Computed values

## B2 Mo2 Ta1 (space group P4/mbm, #127), r2SCAN structure
hybrid DFT (HSE06) results
⟨vF⟩: 6.17 ×10⁵ m/s

## 4H-SiC:N (P63mc, 1.56% of C sites, [N] = 7.6×10²⁰ cm⁻³), periodic array of neutral dopants, site beside 4 Si (quasi-cubic), at the undoped r2SCAN lattice, site symmetry 3m, no spin-orbit coupling
HSE06 on r²SCAN geometries results
remark: not checked against measurements; another form is close in energy, and other methods may prefer it
dopant-induced shift of the lowest CBM sublevel: -0.294 eV
fraction of conduction-band-edge spectral weight in the lowest of the split levels: 28 %
energy shift on doping of the second-lowest component of the split conduction band minimum: -0.019 eV
Bloch spectral weight of the next-to-lowest level of the split CB edge: 66 %

## a-In–Ga–Zn–O with cation ratio In:Ga:Zn = 2:1:3, O atom (of a hydroxyl; neighbours Zn at 1.98 Å (which has 4 O), In at 2.17 Å (4 O), In at 2.21 Å (6 O); H at 1.012 Å; 1.01 Å from the defect) at interstitial H (charge -1; as a hydroxyl; nearest metals Zn at 2.4 Å, Ga at 2.5 Å, In at 2.7 Å, In at 2.7 Å and In at 2.7 Å)
HSE06 ΔSCF on r²SCAN geometries results
remark: a learned potential made the glass; metals trap two of the electrons, and in HSE06 such forms are almost never as stable as charge +1; includes a lasting rearrangement of the glass; without the cell's charged background, about 0.2 eV higher per unit of positive charge
XPS chemical shift ΔEb of the O 1s level relative to its mean in the defect-free film: 0.82 eV

## vacuum-separated Hf0.5Zr0.5O2 (100) slab containing 6 cation layers and constructed from the monoclinic structure (space group P21/c), Hf and Zr in alternate planes, with 2 × (O replaced by 2 F) on each face per 27 Å² cell
HSE06 on r²SCAN+rVV10 geometries results
remark: not checked against measurements; the k-mesh can miss a band edge
average bulk-based EA of the two surfaces: 3.01 eV

## amorphous MoO3 with 4.1 OH per nm² (a model of molybdenum's native oxide), reaction MoOCl4 → MoOCl3* + Cl*, 1.46 nm² cell
r²SCAN+rVV10 results
remark: this method missed its lab check on barriers; from a constrained structure, not a true saddle; one patch of a glass that a learned potential made
activation barrier relative to the adsorbed state: 0.64 eV
TS energy relative to separated reactants: -0.31 eV

## the reaction SiF3N(CH3)2* → SiF2N(CH3)2* + F* on Mo/Si-terminated tetragonal MoSi2(110)
optB88-vdW//rev-vdW-DF2 results
remark: the same calculation in rev-vdW-DF2 missed its lab check; DFT didn't follow the whole path
ETS − EIS, with the adsorbed reactant as initial state: 0.43 eV
apparent activation energy relative to the gas-phase reactant: -0.39 eV

## reaction Al(C2H5)* + H* → Al* + C2H6* on Al-terminated θ-CuAl2(001)
harmonic transition-state theory on rev-vdW-DF2 results
remark: this method missed its lab check on barriers
log₁₀(k_−1/s⁻¹), reverse step, per site with θ = 1 for each reacting adsorbate, T = 300 °C: -3.4

## a-In–Ga–Zn–O with cation ratio In:Ga:Zn = 1:3:6, Zn atom (bonded to 4 O; 3.28 Å from the defect) at an O vacancy holding one H (charge -1; as H on metal; the missing O was bonded to 2 Ga and 2 Zn; nearest metals Ga at 1.3 Å, Zn at 1.8 Å, Zn at 2.0 Å, Zn at 3.1 Å and Ga at 3.6 Å)
DFT (r2SCAN) results
remark: not checked against measurements; a learned potential made the glass; metals trap two of the electrons, and in HSE06 such forms are almost never as stable as charge +1; includes a lasting rearrangement of the glass; without the cell's charged background, about 0.2 eV higher per unit of positive charge; with the core hole its sign may differ
initial-state Zn 1s core-level binding energy shift relative to the Zn average in the defect-free film: -0.61 eV
initial-state Zn 1s core-level binding energy shift relative to the same atom in the defect-free structure: 0.24 eV

## a-In–Ga–Zn–O with cation ratio In:Ga:Zn = 4:2:3, O atom (neighbours Zn at 1.93 Å (which has 4 O), Zn at 1.99 Å (4 O), Zn at 2.00 Å (4 O), In at 2.14 Å (5 O); 2.71 Å from the defect) at interstitial H (charge -1; as H on metal; nearest metals Zn at 1.8 Å, In at 1.9 Å, Zn at 3.0 Å, Zn at 3.1 Å and In at 3.2 Å)
r²SCAN ΔSCF results
remark: not checked against measurements; a learned potential made the glass; usually not the lowest form at this charge; without the cell's charged background, about 0.2 eV higher per unit of positive charge
XPS chemical shift ΔEb of the O 1s level relative to its mean in the defect-free film: -0.02 eV

## elementary step hfac* + NH3* → H(hfac)* + NH2* over Ru(0001), Hhfac: hexafluoroacetylacetone (enol), hfac: hexafluoroacetylacetonate
harmonic transition-state theory on RPBE//rev-vdW-DF2 results
remark: a lower minimum lies just before the saddle
log10 of the forward rate constant in s⁻¹ at 200 °C, per site at unit coverages: 2.4
log10 of the forward rate constant in s⁻¹ at 300 °C, per site at unit coverages: 4.0
log10 of the forward rate constant in s⁻¹ at 400 °C, per site at unit coverages: 5.2

## gaseous Hf(NHMe)(OMe)3
PBE0-D3(BJ) results
electric dipole moment: 0.32 D
HOMO energy, E_HOMO: -6.23 eV
calculated HOMO-LUMO energy gap: 5.92 eV
ZPE correction to the electronic energy: 464.5 kJ mol⁻¹
molar entropy under standard conditions of pressure, 298 K: 552 J/(mol K)
harmonic frequency of the strongest IR band: 1225 cm-1

## GaN in the wurtzite structure, stress-free
r²SCAN+rVV10 results
theoretical density: 6.149 g/cm³
effective polar optical phonon frequency in the plane normal to c: 557 cm-1
effective polar phonon frequency along c: 534 cm-1